First-principles data

## reaction chd* → cyclo[CH2CHCHCHCHCH]* + H* on Ir(111) precovered with 2.5 Me-amd per nm², 1.61 nm² cell, Me-amd: N,N'-dimethylacetamidinate, chd: 1,3-cyclohexadiene
rev-vdW-DF2 results
C-H distance in the transition state (breaking bond): 1.52 Å
magnitude of the transition state's imaginary frequency (rigid slab): 748 cm-1
net Bader charge on the adsorbate in the transition state: -0.24 e
zero-point correction to the forward barrier: -0.13 eV